Simulation summary

Calculations on gas-phase SiH3⁺ formation via e⁻ + Si5H12 → Si(SiH3)3 + SiH3⁺ + 2e⁻ with r2SCAN-D4//ωB97X-D3(BJ) (remark: not checked against measurements) yield a thermochemical reaction threshold ΔE(0 K) of 11.24 eV.
With ωB97M-V/SMD//B3LYP-D4 with 12 explicit outer waters and a learned potential's vibrations, we obtain for the aqueous conversion of [In(SO4)(H2O)5]⁺ (octahedral, singlet, ligand bound by 1 sulfuryl O) to [In(SO4)(H2O)6]⁺ (pentagonal bipyramidal, singlet, ligand bound by 1 sulfuryl O) (balanced by liquid water; ligand, in any protonation state: sulfate) (remark: not checked against measurements; unsure by about 10 kJ/mol) a standard Gibbs free energy change at 25 °C of 40.0 kJ/mol.
With PBEsol on r2SCAN+rVV10 geometries, we obtain for an m-HfO2 (-111) slab in vacuum (P21/c, 5 cation layers) (double-sided H2O adsorption, 6 per side per 44 Å² cell) (remark: not checked against measurements; some molecules are loosely bound and turn easily; sensitive to the arrangement of H) an absolute electrostatic potential energy difference between the vacuum regions on either side of the slab of 0.01 eV.
With r²SCAN, we obtain for InGaZnO4:Be (R3m, 11.1% substitution on the Zn site, [Be] = 1.4×10²¹ cm⁻³) (Ga and Zn on separate crystal planes, periodically arranged neutral dopants, cell fixed to the undoped r2SCAN one, spin-orbit interaction omitted) (remark: not checked against measurements) a conduction band velocity normalized to the undoped band's at the level one electron per dopant would reach (corrected for the dopant array's band folding) of 0.98, a fraction of spectral weight remaining in the unfolded conduction band at the one-electron-per-dopant filling level of 98 %, a projection of the conduction band onto Be atoms at the Fermi energy for one electron per dopant atom of 0.3 % and a CB weight on replaced host atom (undoped, at EF for n = N_dopant) of 0.8 %.
Calculations on the V_Ti–Ar complex in titanium nitride (TiN) (space group Fm-3m, no. 225) (argon with 6 N and 12 Ti in its coordination shell) with r²SCAN yield a shortest argon-nitrogen distance of 2.39 Å, a shortest argon-titanium distance of 2.99 Å and an Ar offset from the closest perfect-lattice Ti position (a vacancy) of 0.00 Å.
With PBE0-D3(BJ)/SMD//B3LYP-D4, we obtain for the aqueous cleavage of the Si-O bond of SiF-O at a corner of the cage Si4O6, whose other corners bear H (a cluster model of SiO2) by acid hydrolysis with H3O⁺ (3 added explicit waters, c(etchant) = 1 mol/L, along the associative path) (remark: this method missed its lab check; the change with temperature is unreliable; probably too high, as the hydronium must stay beside the bond) a decadic logarithm of the Eyring–Polanyi rate per bond in s⁻¹ at 80 °C with etchant at 1 mol dm⁻³ of 1.4 and a decadic logarithm of the Eyring–Polanyi rate per bond in s⁻¹ at 160 °C with etchant at 1 mol dm⁻³ of 1.6.
With r²SCAN, we obtain for an O atom (bonded to 2 Ga and 1 Zn; 2.96 Å from the defect) at interstitial H (charge -1; as a hydroxyl; nearest metals Zn at 2.4 Å, Zn at 2.5 Å, Zn at 2.6 Å, In at 2.6 Å and Ga at 2.8 Å) in a-InGaZnO4 (remark: not checked against measurements; a learned potential made the glass; it may ionize in a larger cell; metals trap two of the electrons, and in HSE06 such forms are almost never as stable as charge +1; without the cell's charged background, about 0.2 eV higher per unit of positive charge; with the core hole its sign may differ) an initial-state O 1s binding energy relative to the average for oxygen in the defect-free film of -0.49 eV and an initial-state ΔBE(O 1s) vs. the same atom without the defect of 0.07 eV.
Calculations on Sb replacing Al (Sb_Al) in GaAl7N8 (space group Cm, no. 8) (ordered alloy, Wyckoff position 4b, coordinated by 4 N at an average distance of 1.89 Å) with DD-RSH-CAM (remark: a charge may not be stable) yield a 300 K emission peak width (FWHM) for capture of a VBM hole by the +1 charge state of 0.74 eV.
Calculations on subsurface interstitial C in stepped Ir(211) (energetically most favourable site 2.15–4.3 Å into the slab, at 1.4 C atoms per square nanometre) with r2SCAN+rVV10 on rescaled rev-vdW-DF2 geometries (remark: the same calculation in rev-vdW-DF2 missed its lab check on pure metals) yield a reaction energy for CH4(g) → C(absorbed) + 2 H2(g) (negative if exothermic) of 3.83 eV and a ΔE relative to on-surface C of 2.50 eV.
Calculations on one NH3 molecule in H-free a-SiO_xC_y with 9 at.% C (cell composition Si42C10O64) with PBE0-D3(BJ) on r2SCAN+rVV10 geometries (remark: not checked against measurements; the glass is a bond-switching model; for the intact gas, which may also react with the glass; in some cells a lower path may be missing) yield a median permeation barrier over 5 cells (highest point on the lowest-barrier path through the glass, relative to the free gas) of 0.26 eV and an activation energy for diffusion, from the most stable site to the top of the easiest path through the glass (median of 5 cells) of 1.53 eV.
Calculations on an O atom (bonded to 3 In and 1 Zn at 2.00 to 2.32 Å) in amorphous mixed oxide of indium, gallium and zinc in the atomic proportions 2:1:1 (defect-free quenched configuration #6) with LAK on r2SCAN geometries (remark: such values missed their lab check; a learned potential made the glass) yield a C_Q(¹⁷O) of -2.87 MHz.
Calculations on Mo on Si's site paired with one Si vacancy in Mo5Si3 (space group I4/mcm) with RPBE + transition-state theory with r2SCAN vibrations (remark: the same calculation in r2SCAN missed its lab check on diffusion in compounds; a lower path may exist) yield a lg D of the defect itself, ⊥ c, 300 °C, D in cm² s⁻¹ of -34.8.
Calculations on interstitial Cu in Si2ON2 (space group Cmc21) with r2SCAN with HSE06 band edges (remark: a lower state may be missing; less sure for a partly filled d or f shell; the carriers may be the host's own; an unsure finite-size correction; a charge may not be stable; the host's gap may be too narrow) yield an ε(2+/+) − Ev of 0.32 eV and an Ec − ε(2+/+) of 6.30 eV.
With B2GP-PLYP-D3(BJ)//ωB97X-D3(BJ), we obtain for the gas-phase ion-pair dissociation e⁻ + MnO3 → MnO2⁺ + O⁻ + e⁻ (remark: not checked against measurements; the double hybrid and the other functionals disagree; a ground state's spin is unsure; spin-contaminated; an electronic state is unsure) a thermochemical reaction threshold ΔE(0 K) of 16.76 eV.
Calculations on the gas-phase reaction Mg(NiPr2)2 → MgH(NiPr2) + iPrN=CMe2 with transition-state theory on r2SCAN-D4//PBE0-D3(BJ) (remark: not checked against measurements; the saddle lies below the separated products) yield a log10 k∞ (s⁻¹) at 200 °C of 1.3, a log10 k∞ (s⁻¹) at 300 °C of 3.4 and a log10 k∞ (s⁻¹) at 400 °C of 4.9.
Calculations on CH2NH on Al-terminated RuAl(100) with rev-vdW-DF2 (remark: this method missed its lab check) yield a binding energy to the surface (negative if bound) of -1.74 eV and a reaction energy to form it from the gases CH4, NH3 and H2 of 0.66 eV.
With binary-encounter-Bethe (BEB) theory on Hartree-Fock orbitals with an ωB97M-V threshold, we obtain for gaseous tBuCOOH (name: pivalic acid) (remark: not checked against measurements) a total ionisation cross section σ_ion for 100 eV electrons of 14.4 Å², a total ionisation cross section σ_ion for 200 eV electrons of 11.9 Å², a total ionisation cross section σ_ion for 500 eV electrons of 7.18 Å² and a total ionisation cross section σ_ion for 1000 eV electrons of 4.40 Å².
Calculations on the gas-phase dissociative electron attachment e⁻ + SbMe2(NHMe) → SbMe(NHMe)⁻ + CH3 with ωB97M-V//ωB97X-D3(BJ) (remark: not checked against measurements) yield a thermochemical reaction threshold ΔE(0 K) of 1.58 eV.
With r2SCAN+rVV10, we obtain for a single Mo adatom on Ta(110) with Al in a quarter of its top layer (remark: this method missed its lab check on metal adatoms; the added element's arrangement is assumed) an energy change on adsorbing an isolated atom on the surface (negative if bound) of -4.833 eV.
With r²SCAN, we obtain for an O atom (bonded to 2 In and 1 Ga; 3.37 Å from the defect) at interstitial H (charge -1; as a hydroxyl; nearest metals In at 2.4 Å, In at 2.5 Å, Ga at 2.6 Å, Zn at 2.7 Å and Zn at 2.8 Å) in amorphous In-Ga-Zn oxide (In:Ga:Zn = 3:1:2) (remark: such values missed their lab check; a learned potential made the glass; metals trap two of the electrons, and in HSE06 such forms are almost never as stable as charge +1) a C_Q(¹⁷O) of 4.30 MHz and a η (EFG) of 0.73.
Calculations on gaseous MoCpH(CO)3 (name: tricarbonyl(cyclopentadienyl)hydridomolybdenum) with ωB97X-D3(BJ) yield a largest C–Mo–cyclopentadienyl angle of 126 deg, a smallest C–Mo–H bond angle of 66 deg, a largest carbon–molybdenum–hydrogen bond angle of 124 deg and an angle subtended at Mo by the cyclopentadienyl ring centre and the H atom of 115 deg.
With scalar-relativistic Hartree-Fock, we obtain for an isolated neutral Na–S atom pair (lowest state identified, spin-unrestricted SCF) (remark: unlike r2SCAN's) a number of unpaired electrons (nα − nβ) at r = 0.125 Å of 1, a number of unpaired electrons (nα − nβ) at r = 0.15 Å of 1, a number of unpaired electrons (nα − nβ) at r = 0.25 Å of 1 and a number of unpaired electrons (nα − nβ) at r = 0.45 Å of 3.
With r²SCAN, we obtain for an O atom (neighbours Zn at 1.98 Å (which has 4 O), In at 2.11 Å (4 O), In at 2.19 Å (4 O), In at 2.31 Å (6 O); 2.42 Å from the defect) at an O vacancy (charge +1; the missing O was bonded to 3 In; nearest metals In at 2.0 Å, In at 2.0 Å, In at 2.3 Å, Zn at 3.4 Å and Zn at 3.5 Å) in amorphous In-Zn mixed oxide with a molar In-to-Zn ratio of 5:1 (remark: a learned potential made the glass; it may ionize in a larger cell; this form is never the stable one in HSE06) a Ns↑ − Ns↓ in the atom's PAW sphere of 0.011 electrons and a p-projected spin density integrated over the atomic PAW sphere of 0.058 electrons.
With PBEsol, we obtain for the (10-10)-plane 180° domain wall of wz-GaN (IDB* zigzag inversion domain boundary, -3% biaxial strain perpendicular to the c axis) (remark: not checked against measurements) a domain-wall energy of 377.2 mJ/m², an Ea for one-step motion of the whole domain wall, per unit area of 693.6 mJ/m² and a polarisation difference between the two domains separated by the wall of 293.4 μC/cm2.